DFT results

| Formula | Symmetry | System | Theory | Remark | Result |
|---|---|---|---|---|---|
| cubic BN | F$\bar{4}$3m | $\mathrm{V_{B}}$–$\mathrm{Sn_{B}}$, lowest-energy state along the hop path | hybrid DFT (HSE06) | not checked against measurements | minimum principal component of the elastic dipole tensor, charge state -2, Fermi level at the valence band maximum (positive for expansion) 19.2 eV; intermediate principal value of the elastic dipole tensor (positive = expansive) for charge state -2, Fermi level at the VBM 48.0 eV; P$_1$ in the -2 charge state for E$_F$ = E$_v$ (elastic dipole principal values ordered P$_1$ ≥ P$_2$ ≥ P$_3$, positive for dilatation of the crystal) 59.1 eV |
| a-HfO$_2$, initially bare, with O swapped for 2 Cl at 2.5 nm⁻² | - | recoil ejection of HfCl4 from the surface, 12.88 eV recoil along the outward surface normal applied to HfCl$_4$ as a unit, bridging ligands included, 2 Hf-O and 4 Cl-Hf surface bonds, Hf 2.38 Å beneath the topmost atom, 1.19 nm² supercell, T = 0 K, single MD trajectory | r2SCAN molecular dynamics | may be off, as the trajectory didn't conserve energy well; a learned potential made the glass | magnetization integrated over the atomic spheres of the HfCl$_4$ at 287.03 fs 0.00 μB |